TcIrB<sub>4</sub> (Pmm2, orthorhombic); linear response in PBEsol; λ<sub>e</sub>-ph 0.68
SrHg<sub>3</sub> (P6<sub>3</sub>/mmc, hexagonal); linear response in PBEsol; λ<sub>e</sub>-ph 1.04
SrAu<sub>2</sub>Ge<sub>2</sub> (I4/mmm, tetragonal); linear response in PBEsol; λ<sub>e</sub>-ph 0.73
Zn8Al (R-3m); linear response in r²SCAN; λ<sub>e</sub>-ph 0.48
Nb2GeH2 (I4/mmm); linear response in PBEsol; λ<sub>e</sub>-ph 0.70
BaAsH (Cmcm, orthorhombic); linear response in PBEsol; λ<sub>e</sub>-ph 0.73
Zr<sub>2</sub>Cu (I4/mcm, tetragonal); linear response in PBEsol; λ<sub>e</sub>-ph 1.57
LiSc2Al (Fm-3m); linear response in r²SCAN; λ<sub>e</sub>-ph 0.15
SrRu<sub>2</sub>Si<sub>2</sub> (I4/mmm, tetragonal); linear response in PBEsol; λ<sub>e</sub>-ph 0.23
ThMg<sub>2</sub> (P6<sub>3</sub>/mmc, hexagonal); linear response in PBEsol; λ<sub>e</sub>-ph 0.85
LuGe<sub>3</sub> (Cmcm, orthorhombic); linear response in PBEsol; λ<sub>e</sub>-ph 0.51
Li<sub>2</sub>IrIn (F-43m, cubic); linear response in PBEsol; λ<sub>e</sub>-ph 0.25
YAgAl2 (R-3m); linear response in PBEsol; λ<sub>e</sub>-ph 0.42
Ca<sub>3</sub>Au<sub>5</sub> (P-62m, hexagonal); linear response in PBEsol; λ<sub>e</sub>-ph 0.23
MgZn2-type CaCd<sub>2</sub>; linear response in PBEsol; λ<sub>e</sub>-ph 0.28
BaSr<sub>2</sub> (P-3m1, trigonal); linear response in PBEsol; λ<sub>e</sub>-ph 0.21